We ran GGA-PBEsol on ZrNiPt₂ [#123] and found that its theoretical density is 15.00 g/cc and its density of states at the Fermi energy is 0.18 per eV per atom.
We ran r2SCAN+rVV10 on Na₄BaBi₂ [#166] and found that its theoretical density is 4.72 g/cc and its cohesion energy is 2.38 eV per atom.
When monoclinic Pb3(PO4)2 [C2/c] is calculated with r2SCAN+rVV10, the theoretical density is 7.56 g/cc, the E_hull (compound itself excluded from the hull) is -21 meV/atom and the cohesion energy is 5.13 eV per atom. In the lab, it shows a density of 7.38 g/cm³ (low-temperature monoclinic, single crystal, directly measured density).
When NaGaSi [#129] is calculated with r²SCAN, the theoretical density is 3.23 g/cc, the cohesion energy is 2.93 eV per atom and the density of states at the Fermi energy is 0.17 per eV per atom.
When MgZnSi [#216] is calculated with r²SCAN, the theoretical density is 3.51 g/cc, the E_hull (compound itself excluded from the hull) is 78 meV/atom and the density of states at the Fermi energy is 0.08 per eV per atom.
We ran r²SCAN on RuPSe [#14] and found that its theoretical density is 7.04 g/cc, its E_hull (compound itself excluded from the hull) is -88 meV/atom and its cohesion energy is 4.77 eV per atom. Experiment gives it a density of 7.14 g/cm³ (arsenopyrite type, 298 K, X-ray density).
We ran r²SCAN on TaCr₃H₈ [#221] (NM calculation) and found that its theoretical density is 7.87 g/cc, its cohesion energy is 3.03 eV per atom and its density of states at the Fermi energy is 0.349 per eV per atom.
We ran r²SCAN on CdVO₂(PO₄) [#1] and found that its theoretical density is 4.54 g/cc, its E_hull (compound itself excluded from the hull) is 110 meV/atom and its cohesion energy is 5.06 eV per atom.
We ran vdW-DF-cx on indium tribromide (InBr₃) [#12] and found that its theoretical density is 4.69 g/cc and its E_hull (compound itself excluded from the hull) is -169 meV/atom. In the lab, InBr3 (C2/m) shows a density of 4.74 g/cm³ (monoclinic).
When PaOS [#129] is calculated with r²SCAN, the theoretical density is 9.35 g/cc, the E_hull (compound itself excluded from the hull) is -88 meV/atom and the cohesion energy is 7.02 eV per atom. When it is measured, the density is 9.44 g/cm³ (X-ray).
When K₂In₂Al₃F₁₃ [#2] is calculated with r2SCAN+rVV10, the theoretical density is 3.80 g/cc, the E_hull (compound itself excluded from the hull) is 15 meV/atom and the cohesion energy is 4.86 eV per atom.
We ran PBE+U on MgMn₂F₆ [#146] and found that its theoretical density is 3.20 g/cc.
We ran r2SCAN+rVV10 on Mg₂Pt [#225] and found that its theoretical density is 6.77 g/cc, its cohesion energy is 3.85 eV per atom and its density of states at the Fermi energy is 0.276 per eV per atom.
When Ni₂BeP₂ [#115] is calculated with r²SCAN, the theoretical density is 5.21 g/cc, the E_hull (compound itself excluded from the hull) is 255 meV/atom, the cohesion energy is 4.19 eV per atom and the density of states at the Fermi energy is 0.47 per eV per atom.
We ran r²SCAN on KNbMoO₆ [#9] and found that its theoretical density is 3.70 g/cc, its E_hull (compound itself excluded from the hull) is 10 meV/atom and its cohesion energy is 5.82 eV per atom.
When ScMgZr2 [P4/mmm] is calculated with r²SCAN, the theoretical density is 4.54 g/cc, the cohesion energy is 4.22 eV per atom and the density of states at the Fermi energy is 1.267 per eV per atom.
When BeF₆ [#139] is calculated with r²SCAN, the theoretical density is 2.04 g/cc, the E_hull (compound itself excluded from the hull) is 237 meV/atom and the cohesion energy is 2.59 eV per atom.
We ran r²SCAN on K₅AuO₂I₂ [#55] and found that its theoretical density is 4.03 g/cc, its E_hull (compound itself excluded from the hull) is -27 meV/atom and its cohesion energy is 3.00 eV per atom.
We ran r²SCAN on 2H-LiTaSe₂ and found that its theoretical density is 7.97 g/cc and its cohesion energy is 4.80 eV per atom.
When Mg3Hg2In [Pmma] is calculated with r²SCAN, the theoretical density is 7.68 g/cc, the E_hull (compound itself excluded from the hull) is 7 meV/atom, the cohesion energy is 1.60 eV per atom and the density of states at the Fermi energy is 0.29 per eV per atom.
We ran r²SCAN on AuCu3-type ScIn₃ and found that its theoretical density is 7.14 g/cc, its cohesion energy is 3.20 eV per atom and its density of states at the Fermi energy is 0.52 per eV per atom.
We ran r2SCAN+rVV10 on thallium pyrovanadate (Tl₄V₂O₇) [#166] and found that its theoretical density is 6.62 g/cc, its E_hull (compound itself excluded from the hull) is 44 meV/atom and its cohesion energy is 4.86 eV per atom. In experiments on Tl4V2O7 (phase not stated), the density is 8.21 g/cm³ (292 K).
We ran r²SCAN on Al₂VO₄(PO₄) [#81] and found that its theoretical density is 2.14 g/cc, its E_hull (compound itself excluded from the hull) is 33 meV/atom and its cohesion energy is 5.99 eV per atom.
We ran GGA-PBEsol on BaHg2Sb2 [I4/mmm] and found that its theoretical density is 8.68 g/cc and its density of states at the Fermi energy is 0.37 per eV per atom.
When Li₃PdHF₂ [#166] is calculated with r²SCAN, the theoretical density is 4.29 g/cc, the E_hull (compound itself excluded from the hull) is 50 meV/atom, the cohesion energy is 3.79 eV per atom and the density of states at the Fermi energy is 0.09 per eV per atom.
When Mg2Ag2In [I4mm] (no spin) is calculated with r²SCAN, the theoretical density is 6.49 g/cc and the density of states at the Fermi energy is 0.284 per eV per atom.
When CsSnIBr₂ [#26] is calculated with r²SCAN, the theoretical density is 4.21 g/cc, the E_hull (compound itself excluded from the hull) is 2 meV/atom and the cohesion energy is 2.83 eV per atom.
When pyrite-type cobalt ditelluride is calculated with r²SCAN, the theoretical density is 8.05 g/cc, the cohesion energy is 3.23 eV per atom and the density of states at the Fermi energy is 0.268 per eV per atom. As measured, CoTe2 (marcasite, Pnnm) has a density of 8 g/cm³ (from X-ray cell) and a cohesive energy of 3.1 eV per atom (atomization enthalpy at 298 K, emf cell).
We ran r²SCAN on Pt₂PdSi [#63] and found that its theoretical density is 14.73 g/cc, its E_hull (compound itself excluded from the hull) is 21 meV/atom, its cohesion energy is 5.61 eV per atom and its density of states at the Fermi energy is 0.41 per eV per atom.
We ran r2SCAN+rVV10 on Tl₃SbTe₃ [#160] and found that its theoretical density is 7.48 g/cc, its E_hull (compound itself excluded from the hull) is 47 meV/atom and its cohesion energy is 2.73 eV per atom.
We ran r²SCAN on Hf2Ta5In [P4/mmm] and found that its theoretical density is 14.72 g/cc, its cohesion energy is 6.92 eV per atom and its density of states at the Fermi energy is 1.04 per eV per atom.
When LaRh₂Ge₇ [#63] is calculated with r²SCAN, the theoretical density is 7.14 g/cc, the E_hull (compound itself excluded from the hull) is 130 meV/atom, the cohesion energy is 4.58 eV per atom and the density of states at the Fermi energy is 0.32 per eV per atom.